Calculated properties

When the aqueous cleavage of the Si-O bond of SiF3-OSO2OH (a cluster model of SiO2 in sulfuric acid) by water (helped by H3PO4) (plus 3 explicit H2O, etchant conc. 1 M, proceeding associatively) is calculated with ωB97M-V/SMD//B3LYP-D4 (remark: this method missed its lab check; the change with temperature is unreliable; a lower path may exist), the activation free energy at 80 °C (largest rise from the reactants or any earlier minimum) is 28.0 kJ/mol and the activation free energy at 160 °C (largest rise from the reactants or any earlier minimum) is 28.1 kJ/mol.
When the reaction acac* + H2O* → Hacac* + OH* on Ir(100) (Hacac: acetylacetone (enol), acac: acetylacetonate) is calculated with rev-vdW-DF2 (remark: not checked against measurements), the reaction energy for separately adsorbed reactants and products is -0.32 eV.